Q: What does HISS give for N on C's site with added H near the interface of nitrided SiO2 on the polar faces of 4H-SiC (6.4 Å into the 4H-SiC from interface 1, the Si face, (0001), of 4H-SiC against nitrided SiO2) (remark: one site in one model; a metastable level in HSE06; the passivant doesn't stay bonded at the defect; the same calculation in HSE06 missed its lab check)?
A: The E_t − E_v (+1/0), 4H-SiC is 0.70 eV.